Calculated properties

aqueous [Ge(C6H4O2)(OH)4]²⁻, octahedral, singlet, ligand bound by 2 phenolic O; ligand, in any protonation state: catecholate by ωB97M-V/SMD//B3LYP-D4 with no outer waters → Wiberg bond order from Ge to the ligand's phenolic O 0.47, lowest Ge–hydroxide bond order (Wiberg) 0.56, largest Wiberg index between germanium and any coordinated OH⁻ 0.58